Calculated properties

formula & method & remark & result \\
\hline
hexagonal MoTe$_{2}$(0001) on top of Ba$_{4}$Ta$_{2}$O$_{9}$(0001) & r2SCAN+rVV10 & - & work of interfacial separation 0.224 J/m²; d$_{min}$ (film–substrate) 3.65 Å; dipole-induced potential shift at the interface 0.662 eV \\
Ca$_{2}$ZnN$_{2}$(001) on top of Sr$_{3}$SiO$_{5}$(100) & r2SCAN+rVV10 & - & work of interfacial separation 0.847 J/m²; d$_{min}$ (film–substrate) 2.31 Å; dipole-induced potential shift at the interface 0.125 eV \\
YCu$_{5}$(10$\bar{1}$0) on top of BaSnO$_{3}$(100) & r2SCAN+rVV10 & this method failed a lab check: work of separation & work of interfacial separation 3.34 J/m² \\
BaSnO$_{3}$(100) on top of Si(100) & r2SCAN+rVV10 & - & work of interfacial separation 3.11 J/m²; d$_{min}$ (film–substrate) 1.62 Å; dipole-induced potential shift at the interface -0.803 eV \\
KCl(100) on top of Sr$_{3}$BiN(110) & r2SCAN+rVV10 & - & work of interfacial separation 0.367 J/m²; d$_{min}$ (film–substrate) 2.88 Å; dipole-induced potential shift at the interface -0.330 eV \\
ScPt$_{3}$(100) on top of monoclinic HfO$_{2}$(111) & r2SCAN+rVV10 & this method failed a lab check: work of separation & work of interfacial separation 1.83 J/m² \\
P2/c YTaO4(001) on Fm-3m CaF2(110), fit 2 & r2SCAN+rVV10 & - & work of interfacial separation 1.03 J/m²; d$_{min}$ (film–substrate) 2.18 Å; dipole-induced potential shift at the interface 2.04 eV \\
B$_{6}$As(10$\bar{1}$1) on top of MgS(100) & r2SCAN+rVV10 & - & work of interfacial separation 0.928 J/m²; d$_{min}$ (film–substrate) 1.91 Å; dipole-induced potential shift at the interface 2.36 eV \\